Simulation summary

## perovskite lanthanum rhodate
r2SCAN shifted to the HSE06 gap results
refractive index n along [100] at λ = 589 nm: 3.20
real part of the refractive index for E ∥ b at 589 nm: 3.07
refractive index at 589 nm for light polarized along c: 3.12

## AgCrTiS4 [I212121]
r2SCAN shifted to the HSE06 gap results
refractive index n along [100] at λ = 589 nm: 3.22
real part of the refractive index for E ∥ b at 589 nm: 3.12
refractive index at 589 nm for light polarized along c: 3.35